Simulation summary

We ran LDA on Mo₂S₂SeTe (P3m1, #156) (-0.5% biaxial strain parallel to (0001)) and found that its energy relative to the unstrained cell is 0.803 meV/atom and its mean in-plane stress, positive in tension is -1.298 GPa.
We ran PBE on In₄PAsSb₂ (R3m, #160) (-1.5% biaxial strain parallel to (0001)) and found that its energy relative to the unstrained cell is 4.224 meV/atom and its mean in-plane stress, positive in tension is -1.429 GPa.
We ran PBEsol on SnHf₄GeSi₂O₁₆ (P4̄m2, #115) (-1.6% uniaxial strain parallel to [001]) and found that its energy relative to the unstrained cell is 3.322 meV/atom and its uniaxial stress, positive in tension is -5.731 GPa.
We ran PET-OMAD-S (machine-learned potential) on Ta₂O₅ (Pmmn, #59) (-3% uniaxial strain parallel to [001]) (remark: doubtful) and found that its energy relative to the unstrained cell is 27.81 meV/atom and its uniaxial stress, positive in tension is -20.20 GPa.